PaK3O4 in P2/c | r²SCAN shifted to the HSE06 gap | refractive index at 589 nm in a direction 10° from the a axis: 1.73 | n (E ∥ b, λ = 589 nm): 1.78 | index of refraction at 589 nm for light polarized 30° from the c-axis: 1.79
MgCuF5 in P21/c | r²SCAN shifted to the HSE06 gap | refractive index at 589 nm for light polarized almost perpendicular to the bc plane: 1.67 | n (E ∥ b, λ = 589 nm): 1.70 | index of refraction at 589 nm for light polarized 3° from the c-axis: 1.75
monoclinic WNb12O33 | r²SCAN shifted to the HSE06 gap | n (E ∥ b, λ = 589 nm): 2.24 | refractive index at 589 nm in a direction 19° from the a axis: 2.25 | index of refraction at 589 nm for light polarized 52° from the c-axis: 2.30
KPb2F5 in Cmcm | r²SCAN shifted to the HSE06 gap + spin-orbit coupling | a-axis refractive index at 589 nm: 1.65 | n (E ∥ b, λ = 589 nm): 1.63 | refractive index at 589 nm for light polarized along c: 1.64
Ac2CeRb3Se6 in C2/m | r²SCAN+rVV10 shifted to the HSE06 gap | refractive index along c* at a wavelength of 589 nm: 1.99 | n (E ∥ b, λ = 589 nm): 2.08 | a-axis refractive index at 589 nm: 2.08
CoTcCl6 in C2/m | r²SCAN+U+rVV10 shifted to the HSE06 gap | refractive index at 589 nm in a direction 43° from the a axis: 2.07 | refractive index at 589 nm in a direction 43° from the b axis: 2.07 | refractive index n for 589 nm light polarised almost normal to the a–b plane: 2.24
MgPdCm2O6 in P21/c | r²SCAN shifted to the HSE06 gap | refractive index at 589 nm in a direction 59° from the a axis: 2.46 | index of refraction at 589 nm for light polarized 24° from the c-axis: 2.47 | n (E ∥ b, λ = 589 nm): 2.50
Cu2Mg3(AsO4)3 in C2/c | r²SCAN shifted to the HSE06 gap | index of refraction at 589 nm for light polarized 7° from the c-axis: 1.74 | refractive index at 589 nm for light polarized almost perpendicular to the bc plane: 1.77 | n (E ∥ b, λ = 589 nm): 1.81
Au4ICl3 in Cmm2 | r²SCAN+rVV10 shifted to the HSE06 gap | a-axis refractive index at 589 nm: 2.60 | n (E ∥ b, λ = 589 nm): 2.55 | refractive index at 589 nm for light polarized along c: 2.41
InMg2PN4 in Pmn21 | r²SCAN shifted to the HSE06 gap | a-axis refractive index at 589 nm: 2.21 | n (E ∥ b, λ = 589 nm): 2.10 | refractive index at 589 nm for light polarized along c: 2.16
SrSbS2F in P4/nmm | r²SCAN+rVV10 shifted to the HSE06 gap | refractive index perpendicular to the c axis at 589 nm: 2.01 | refractive index at 589 nm for light polarized along c: 2.71
Hf(SO4)2 (hafnium disulfate) in Pnma | r²SCAN shifted to the HSE06 gap | a-axis refractive index at 589 nm: 1.78 | n (E ∥ b, λ = 589 nm): 1.77 | refractive index at 589 nm for light polarized along c: 1.76